Simulation summary

According to DFT (LDA), Sr₄MgZnSb₄ in Cm, No. 8 (remark: doubtful: it includes the strain energy of another functional's geometry) has a mixing enthalpy with respect to Cmc21 Sr₂MgSb₂ and Cmc21 Sr₂ZnSb₂ of 4.183 meV per atom.